Q: What does r²SCAN+rVV10 give for the reaction Zr* + 4 F* + 2 HCOOH(g) → Zr vacancy + ZrF2(HCOO)2(g) + 2 HF(g) at a top Zr atom (originally bonded to 6 F; already out on the surface, 6.4 Å from its lattice site) on fluorinated m-ZrO2(-111) with 18.0 F/nm² (reconstructed surface, 1.33 nm² cell) (remark: this method missed its lab check on which materials etch; the surface has many rebuilt forms, and lower ones may exist; the surface is metastable, as it has a lower form)?
A: The energy of the overall reaction per atom removed is 2.91 eV.

Q: What does HSE06-D3(BJ)//r²SCAN+rVV10 give for the reaction Sn* + 4 F* + 2 H2O(g) → Sn vacancy + SnF2(OH)2(g) + 2 HF(g) at a top Sn atom (originally bonded to 6 F) on SnF4(001) (1.65 nm² cell) (remark: r2SCAN+rVV10 missed its lab check on which materials etch)?
A: The energy of the overall reaction per atom removed is 4.43 eV.

Q: What does ωB97M-V//r²SCAN+rVV10 give for the etch reaction LaCl3(s) + iPrOH(g) → LaCl2(OiPr)(g) + HCl(g) of LaCl3 bulk phase (P63/m) (remark: only r2SCAN+rVV10 has a lab check's verdict)?
A: The energy of the overall reaction per atom removed is 4.19 eV.

Task: estimate the ωB97M-V//r²SCAN+rVV10 result for the reaction Al* + 3 F* + HNMe2(g) → Al vacancy + AlF2(NMe2)(g) + HF(g) at a top Al atom (originally bonded to 6 F) on six-coordinate site of α-AlF3(01-12) (A = 1.92 nm² per surface cell) (remark: r2SCAN+rVV10 missed its lab check on which materials etch).
Answer: energy of the overall reaction per atom removed 6.39 eV